Calculated properties

When HfTaS2Se2 (C2/m) is calculated with rev-vdW-DF2, the formation energy from the elements is -1.22 eV/atom.

When Ca2Pb3O8 (C2/m) is calculated with SevenNet-l3i5 (machine-learned potential), the formation energy from the elements is -1.56 eV/atom.

We ran TPSS on Ni3In2 (P-3m1) (remark: doubtful: it includes the strain energy of another functional's geometry) and found that its formation energy from the elements is 0.01 eV/atom.

We ran DFT-r2SCAN on ScAu3O6 (P-1) (remark: doubtful: two programs disagree under PBEsol) and found that its formation energy from the elements is -1.12 eV/atom.

We ran DFT-PBEsol on NaLiSn2Cl6 (R3) and found that its formation energy from the elements is -1.36 eV/atom.

When Co3AgCu4 (P2/m) is calculated with DFT-PBEsol, the formation energy from the elements is 0.22 eV/atom.

When V2Cr2C3 (C2/m) is calculated with DFT-PBEsol, the formation energy from the elements is -0.37 eV/atom.

When Ta2Rh2In (I4/mmm) is calculated with r2SCAN+D3(BJ)-ATM, the formation energy from the elements is -0.48 eV/atom.

When Sc2Cu2GeSiSb2 (P-4m2) is calculated with r2SCAN+SOC, the formation energy from the elements is -0.43 eV/atom.

We ran r2SCAN+rVV10 on Ta3W3Ti2 (Immm) (remark: doubtful: it includes the strain energy of another functional's geometry) and found that its formation energy from the elements is -0.03 eV/atom.

We ran SevenNet-l3i5 (machine-learned potential) on AgLa2O3H (Immm) and found that its formation energy from the elements is -1.91 eV/atom.

We ran SCAN on Hf2Ru3N5 (I4/mmm) (remark: doubtful: it includes the strain energy of another functional's geometry) and found that its formation energy from the elements is -0.48 eV/atom.

We ran r2SCAN+rVV10 on calcium nickel nitride (CaNiN) (P4_2/mmc) and found that its formation energy from the elements is -0.79 eV/atom.

We ran DFT-r2SCAN on TaCo2B (P21/c) and found that its formation energy from the elements is -0.41 eV/atom.

We ran DFT (LDA) on C12Cl8N4O2 (C2/m) (remark: doubtful: it includes the strain energy of another functional's geometry) and found that its formation energy from the elements is -0.07 eV/atom.

We ran r2SCAN+D3(BJ) on TiMo2S2Se4 (P3m1) and found that its formation energy from the elements is -0.96 eV/atom.